## InY2N (001) (Cmcm), 4.8-Å-thick slab
HSE results
remark: doubtful: it includes the strain energy of another functional's geometry
surface energy σ: 1.0 J/m²

## In3B2PAs4 (100) (Imm2), 5.7-Å-thick slab
mBEEF results
remark: doubtful: it includes the strain energy of another functional's geometry
surface energy σ: 0.5 J/m²

## TlGaSe2 (I4/mcm), (100) surface, 8.0 Å film
GGA-PBEsol results
surface energy σ: 0.2 J/m²

## Co2NbMg (110) (Fm-3m), 6.3-Å-thick slab
HISS results
remark: doubtful: it includes the strain energy of another functional's geometry
surface energy σ: 1.8 J/m²

## L21 GaCo2Nb (110), 8.3-Å-thick slab
CHGNet 0.3.0 (machine-learned potential) results
surface energy σ: 1.1 J/m²

## AlScGe (100) (C2/m), 4.1-Å-thick slab
GGA-PBEsol results
surface energy σ: 1.2 J/m²

## Cu3Ni2Ru2 (11-20) (R3m), 5.1-Å-thick slab
r²SCAN results
remark: doubtful: the cells may be in different spin or electronic states, so their differences needn't come from the stated change
surface energy σ: 2.4 J/m²

## ZnMg2O3 (010) (Ama2), 4.0-Å-thick slab
GGA-PBEsol results
surface energy σ: 0.9 J/m²

## Pd8Si2P (110) (C2/m), 7.7-Å-thick slab
HSEsol results
remark: doubtful: it includes the strain energy of another functional's geometry
surface energy σ: 1.7 J/m²

## WTi2CaO8 (100) (C2/m), 7.0-Å-thick slab
r²SCAN results
surface energy σ: 0.4 J/m²

## PdPS (001) (P213), 8.7-Å-thick slab
HSE results
remark: doubtful: it includes the strain energy of another functional's geometry
surface energy σ: 0.3 J/m²

## Zr3C2N (P-3m1), (10-10) surface, 5.7 Å film
r²SCAN results
surface energy σ: 3.8 J/m²